| crystal | system | theory | result |
|---|---|---|---|
| gaseous NClBr2 | name: dibromochloroamine | ωB97M-V//ωB97X-D3(BJ) | N 2p character of the added electron's orbital in the geometry-optimised anion 69 %; Br 4p character of the added electron's orbital in the geometry-optimised anion 16 %; Cl 3p character of the added electron's orbital in the geometry-optimised anion 13 %; RMS radius of the excess-electron orbital in the relaxed anion 1.5 Å |
| gaseous Me-amd | name: the neutral radical of the N,N'-dimethylacetamidinato ligand | ωB97M-V//ωB97X-D3(BJ) | N 2p character of the added electron's orbital in the geometry-optimised anion 88 %; H 1s character of the added electron's orbital in the geometry-optimised anion 10 %; RMS radius of the excess-electron orbital in the relaxed anion 1.8 Å |
| gaseous NsBu2 | name: di-sec-butylaminyl radical | ωB97M-V//ωB97X-D3(BJ) | N 2p character of the added electron's orbital in the geometry-optimised anion 76 %; C 2p character of the added electron's orbital in the geometry-optimised anion 9 %; H 1s character of the added electron's orbital in the geometry-optimised anion 8 %; RMS radius of the excess-electron orbital in the relaxed anion 1.6 Å |
| gaseous C2N2 | name: cyanogen | ωB97M-V//ωB97X-D3(BJ) | N 2p character of the added electron's orbital in the geometry-optimised anion 60 %; C 2p character of the added electron's orbital in the geometry-optimised anion 30 %; C 2s character of the added electron's orbital in the geometry-optimised anion 6 %; RMS radius of the excess-electron orbital in the relaxed anion 1.9 Å |
| gaseous tBu-amd | name: the neutral radical of the N,N'-di-tert-butylacetamidinato ligand | ωB97M-V//ωB97X-D3(BJ) | N 2p character of the added electron's orbital in the geometry-optimised anion 89 %; C 2p character of the added electron's orbital in the geometry-optimised anion 7 %; RMS radius of the excess-electron orbital in the relaxed anion 1.8 Å |
| gaseous W(CO)3(N2) | name: tricarbonyl(dinitrogen)tungsten | ωB97M-V//ωB97X-D3(BJ) | N 2p character of the added electron's orbital in the geometry-optimised anion 58 %; W 5d character of the added electron's orbital in the geometry-optimised anion 15 %; C 2p character of the added electron's orbital in the geometry-optimised anion 9 %; portion of the geometry-optimised anion's extra-electron orbital falling outside the shells occupied in the free atoms 8 %; RMS radius of the excess-electron orbital in the relaxed anion 2.0 Å |
| gaseous SiN | name: silicon mononitride | ωB97M-V//ωB97X-D3(BJ) | N 2p character of the added electron's orbital in the geometry-optimised anion 67 %; Si 3p character of the added electron's orbital in the geometry-optimised anion 18 %; Si 3s character of the added electron's orbital in the geometry-optimised anion 6 %; N 2s character of the added electron's orbital in the geometry-optimised anion 4 %; portion of the geometry-optimised anion's extra-electron orbital falling outside the shells occupied in the free atoms 5 %; RMS radius of the excess-electron orbital in the relaxed anion 1.5 Å |
| gaseous CuCl(NCMe) | name: (acetonitrile)chlorocopper | ωB97M-V//ωB97X-D3(BJ) | N 2p character of the added electron's orbital in the geometry-optimised anion 37 %; C 2p character of the added electron's orbital in the geometry-optimised anion 30 %; C 2s character of the added electron's orbital in the geometry-optimised anion 12 %; H 1s character of the added electron's orbital in the geometry-optimised anion 5 %; portion of the geometry-optimised anion's extra-electron orbital falling outside the shells occupied in the free atoms 12 %; RMS radius of the excess-electron orbital in the relaxed anion 2.0 Å |
| gaseous NtBu | name: tert-butylnitrene | ωB97M-V//ωB97X-D3(BJ) | N 2p character of the added electron's orbital in the geometry-optimised anion 83 %; C 2p character of the added electron's orbital in the geometry-optimised anion 7 %; RMS radius of the excess-electron orbital in the relaxed anion 1.6 Å |
| gaseous AuMe(N2) | name: (dinitrogen)(methyl)gold | ωB97M-V//ωB97X-D3(BJ) | N 2p character of the added electron's orbital in the geometry-optimised anion 82 %; Au 6s character of the added electron's orbital in the geometry-optimised anion 6 %; C 2p character of the added electron's orbital in the geometry-optimised anion 5 %; portion of the geometry-optimised anion's extra-electron orbital falling outside the shells occupied in the free atoms 5 %; RMS radius of the excess-electron orbital in the relaxed anion 1.9 Å |
| gaseous NEt | name: ethylnitrene | ωB97M-V//ωB97X-D3(BJ) | N 2p character of the added electron's orbital in the geometry-optimised anion 78 %; H 1s character of the added electron's orbital in the geometry-optimised anion 7 %; C 2p character of the added electron's orbital in the geometry-optimised anion 4 %; portion of the geometry-optimised anion's extra-electron orbital falling outside the shells occupied in the free atoms 6 %; RMS radius of the excess-electron orbital in the relaxed anion 1.8 Å |
| gaseous Ir(CO)3(NO) | name: tricarbonyl(nitrosyl)iridium | ωB97M-V//ωB97X-D3(BJ) | N 2p character of the added electron's orbital in the geometry-optimised anion 48 %; O 2p character of the added electron's orbital in the geometry-optimised anion 36 %; C 2p character of the added electron's orbital in the geometry-optimised anion 7 %; Ir 5d character of the added electron's orbital in the geometry-optimised anion 4 %; RMS radius of the excess-electron orbital in the relaxed anion 1.7 Å |